Computed values

* ordered Ga0.25Al0.75As (P-43m, No. 215), +3% equibiaxial strain in (001): revTPSS strain energy per atom 12.67 meV atom⁻¹, average in-plane stress (tensile positive) 2.905 GPa
* In3Ga4P6As (R3m, No. 160), +3% equibiaxial strain in (0001): MACE-MPA-0+D3(BJ) (machine-learned potential) strain energy per atom 18.05 meV atom⁻¹, average in-plane stress (tensile positive) 4.017 GPa
* TaNi (P4/nmm, No. 129), +1.5% equibiaxial strain in (001): PET-MAD-S 1.6 (machine-learned potential) strain energy per atom 7.413 meV atom⁻¹, average in-plane stress (tensile positive) 5.433 GPa
* MgBe2SeS2 (Cc, No. 9), +1.2% [001] uniaxial strain: CHGNet 0.3.0+D3(BJ) (machine-learned potential) strain energy per atom 0.452 meV atom⁻¹, σ_uniaxial (tensile > 0) 0.759 GPa
* Ag4AuSn (C2, No. 5), -2.4% [001] uniaxial strain: PET-MAD-S 1.6 (machine-learned potential) strain energy per atom 2.871 meV atom⁻¹, σ_uniaxial (tensile > 0) -2.045 GPa
* InGa2P3 (Cmc21, No. 36), +2.4% equibiaxial strain in (100): DFT (PBEsol) strain energy per atom 12.58 meV atom⁻¹, average in-plane stress (tensile positive) 3.772 GPa
* TeSe2 (C2/m, No. 12), +2% [001] uniaxial strain, lateral dimensions fixed: optB88-vdW strain energy per atom 2.608 meV atom⁻¹, σ_uniaxial (tensile > 0) 1.442 GPa
* L12 Fe3Ge, -1% [111] uniaxial strain: SevenNet-0 (machine-learned potential) strain energy per atom 0.707 meV atom⁻¹, σ_uniaxial (tensile > 0) -1.881 GPa
* fluorite-type SrCl2, -2.4% equibiaxial strain in (111): r2SCAN meta-GGA strain energy per atom 4.986 meV atom⁻¹, average in-plane stress (tensile positive) -1.076 GPa
* InAlO3 (R3m, No. 160), +1.5% [11-20] uniaxial strain, lateral dimensions fixed: PBEsol+D3(BJ) strain energy per atom 2.214 meV atom⁻¹, σ_uniaxial (tensile > 0) 4.241 GPa
* Sb2Se2Te (R-3m, No. 166), strained +1.5% in shear between [11-20] and [0001]: MACE-MPA-0+D3(BJ) (machine-learned potential) strain energy per atom 0.494 meV atom⁻¹, tangential stress 0.376 GPa
* Ti3Co2Cu (P4/mmm, No. 123), +3% equibiaxial strain in (001): EAM (force field) strain energy per atom 2.819 meV atom⁻¹, average in-plane stress (tensile positive) 1.369 GPa
* TiSi3C4 (P3m1), +0.8% uniaxial strain along [0001]: DFT (PBEsol) strain energy per atom 0.901 meV atom⁻¹, σ_uniaxial (tensile > 0) 3.362 GPa
* Ag2HgGeTe4 (I-4, No. 82), +0.75% equibiaxial strain in (001): SG4 strain energy per atom 0.345 meV atom⁻¹, average in-plane stress (tensile positive) 0.272 GPa
* B1 MgSe, -2.25% [111] uniaxial strain: DFT (PBEsol) strain energy per atom 3.464 meV atom⁻¹, σ_uniaxial (tensile > 0) -2.388 GPa
* Mg2TiO4 (P-3m1, No. 164), strained +1.5% in shear between [1-100] and [0001]: DFT (PBEsol) strain energy per atom 0.313 meV atom⁻¹, tangential stress 0.596 GPa